Calculated properties

According to harmonic transition-state theory on RPBE//rev-vdW-DF2, the reaction cyclo[CCHCHCHCH]* → cyclo[CCCHCHCH]* + H* on Mo(111) has a log10 of the rate constant of the forward reaction in s⁻¹ at 200 °C of 8.0, a log10 of the rate constant of the forward reaction in s⁻¹ at 300 °C of 8.9, a log10 of the rate constant of the forward reaction in s⁻¹ at 400 °C of 9.5 and a log10(k_rev/s⁻¹) at 300 °C, per site at unit coverages of 2.9. According to ωB97X-D3(BJ), the gas-phase ligand exchange SiCl4 + Si2H6 → SiHCl3 + SiH3SiH2Cl has a length of the reacting Si–Cl bond in the first reactant of 2.02 Å, a Mayer bond order of the first reactant's reacting silicon–chlorine bond of 1.25, a first reactant's Hirshfeld charge on silicon of 0.34 e, a r(Si-H) for the reacting bond of reactant 2 of 1.49 Å, a second-reactant Mayer bond order for the Si–H bond that undergoes reaction of 0.95 and a Hirshfeld atomic charge of Si at the reaction center in reactant 2 of 0.2 e. According to harmonic transition-state theory on RPBE//rev-vdW-DF2, the elementary step SiCl3CH3* → CH3* + SiCl3* on Si-terminated PtSi(011) (b < a < c setting) (remark: the reactant is unbound in this method, so this means little) has a log10 of the rate constant of the forward reaction in s⁻¹ at 200 °C of -7.5, a log10 of the rate constant of the forward reaction in s⁻¹ at 300 °C of -4.1 and a log10 of the rate constant of the forward reaction in s⁻¹ at 400 °C of -1.7. At the ωB97M-V/SMD//B3LYP-D4 level, the wet-etch step in which aqueous HF and H3O⁺ together break the Si-N bond of SiH(NH2)2-NHSiH3 (a cluster representing high-hydrogen-content nitride or polysilazane) (3 further explicit waters, etchant at 1 mol/L, its parts already together, an alternative to the lowest path found, associative path) (remark: this method missed its lab check; ωB97M-V's Si-N barriers are far below those from measured etch rates) shows a Gibbs energy of activation at 25 °C taken as the largest increase from the reactants or any preceding minimum of 30.9 kJ/mol. At the rev-vdW-DF2//r²SCAN+rVV10 level, butyltrihydroxysilane adsorbed on clean (111) surface of copper (0.88 nm² cell) (remark: this method missed its lab check on desorption; crowded by its periodic images) shows a molecular adsorption energy, E(surface + molecule) − E(surface) − E(molecule) of -0.82 eV. At the DFT (PBEsol) level, m-HfO2 (P21/c) (clamped to the polar phase's (001) plane at 0% biaxial strain, in its own lowest orientation) (remark: not checked against measurements) shows an energy above the polar Pca2_1 film of -54.6 meV per formula unit. At the transition-state theory on HSE06-D3(BJ)//r²SCAN+rVV10 level, Si2H6 adsorbed on dimerized Si(100)-(2×1) surface saturated with one H atom per dimer atom (1.18 nm² cell, gas at 10 Pa) (remark: not checked against measurements) shows a log10 θ_mol,eq (fractional, non-reactive) at 250 °C of -7.0. According to RPBE, a single iridium adatom on iridium (111) with bismuth on a quarter of the top-layer lattice sites (remark: the same calculation in r2SCAN+rVV10 missed its lab check on metal adatoms; the adatom is metastable, as it's lower once it enters or rearranges the surface; the added element's arrangement is assumed) has an adsorption energy referenced to the isolated gas-phase atom (negative if bound) of -4.673 eV. At the r²SCAN+rVV10 level, the reaction H* + H* → H2(g) (recombinative desorption) at an atom of a step's edge and a top atom bonded to it (C-H and Si-H) on H-covered 4H-SiC(0001) with bilayer steps (2.62 nm² cell) (remark: this method missed its lab check on barriers) shows an activation energy Ea of 3.43 eV and a reverse activation barrier measured from the adsorbed final state of 0.51 eV. At the r²SCAN+rVV10 on rev-vdW-DF2 geometries level, an ordered monolayer of the aminosilane C10H16F9NSi (O-H* + R-SiMe2(NMe2) → O-SiMe2R* + HNMe2, R = 1H,1H,2H,2H-perfluorohexyl) on (101) surface of α-cristobalite SiO2 with a single-silanol density of 4.9 nm⁻² (2.45 molecules per nm², 2 per cell) (remark: not checked against measurements) shows a per-molecule reaction energy ΔEr (from the uncoated surface and gaseous reactant, ΔEr < 0 favorable) of -1.21 eV. At the B2GP-PLYP-D3(BJ)//ωB97X-D3(BJ) level, electron-induced dipolar dissociation (DD) of an isolated B(SiH3) molecule into B⁺ and [SiH3]⁻ (remark: not checked against measurements; a structure keeps a stray imaginary mode) shows a reaction threshold energy from thermochemistry at 0 K of 9.64 eV. According to HSE06 on r²SCAN geometries, a Zn atom (bonded to 4 O; 3.69 Å from the defect) at interstitial H (charge +1; as a hydroxyl; nearest metals Zn at 2.6 Å, Ga at 2.7 Å, Zn at 2.8 Å, Zn at 2.8 Å and In at 2.9 Å) in amorphous 5:1:6 indium-gallium-zinc oxide (remark: such values missed their lab check; a learned potential made the glass) has a C_Q(⁶⁷Zn) of 35.2 MHz.